Calculated properties

crystal  case  method  remark  activation barrier (from the adsorbed state) [eV]  transition-state energy (relative to the separated reactants) [eV]  reverse barrier (from the adsorbed products) [eV]
β-Si<sub>3</sub>N<sub>4</sub>(0001) with NH<sub>2</sub> and NH coverages of 6.0 and 6.0 nm⁻²  etch step (*N)2(*NH)Si(OH) + HF(g) → (*N)2(*NH)SiF + H2O(g) (HF replacing OH), 1.50 nm² surface cell  RPBE//r²SCAN+rVV10  r2SCAN+rVV10 missed its lab check on barriers  1.85  1.41  1.86